the product complex of the gas-phase ligand exchange Hf(N(CH3)2)3Cp + AlCl3 → Hf(N(CH3)2)2CpCl + Al(N(CH3)2)Cl2 (singlet) was studied in ωB97X-D3(BJ), where its Al-N distance (bond that the reaction forms) equals 1.89 Å and its Al-N Mayer bond order (bond that the reaction forms) equals 0.74.